We ran DFT-PBEsol on the neutral Ga vacancy in a sheet of GaTe (36-site supercell) and found that its geometric thickness (center to center of the outermost atoms) is 5.148 Å, its mean radial displacement of the defect's first coordination shell (positive outward) is -0.653 Å and its largest host-atom relaxation distance is 1.609 Å.